| crystal | space group | theory | remark | result |
|---|---|---|---|---|
| Ag1 Cu3 Se2 | C2/m, no. 12 | GGA-PBEsol | - | volume 16.7 A^3/atom |
| Ag1 Cu1 Ir2 Ni12 | Cmmm, no. 65 | GGA-PBEsol | doubtful: two programs disagree under PBEsol | net spin moment 0.44 Bohr magnetons per atom |